First-principles data

transition-state theory on r2SCAN+rVV10 (no better than guessing on published processes) gives the initial uptake of RuO4 after the inhibitor thiophene (100 Pa; a full layer wherever it stays) on bare Ru(0001) versus amorphous SiO2 with 4.1 OH per nm² (precursor at 10 Pa) (remark: this method missed its lab check on sticking probabilities; first steps on ideal surfaces, not a film's selectivity; one patch of a glass that a learned potential made; the limits are for a further step that takes 1 s or no time; the slab has a lower form; this approach missed its lab check on selectivity; uptake on Ru(0001) may be too high) a lower limit of log10 of the uptake rate on Ru(0001) over that on SiO2 (150 °C) of 11.3, a lower limit of log10 of the uptake rate on Ru(0001) over that on SiO2 (250 °C) of 10.0, a lower limit of log10 of the uptake rate on Ru(0001) over that on SiO2 (350 °C) of 9.1, a upper limit of log10 of the uptake rate on Ru(0001) over that on SiO2 (150 °C) of 23.4, a upper limit of log10 of the uptake rate on Ru(0001) over that on SiO2 (250 °C) of 22.0 and a upper limit of log10 of the uptake rate on Ru(0001) over that on SiO2 (350 °C) of 21.1.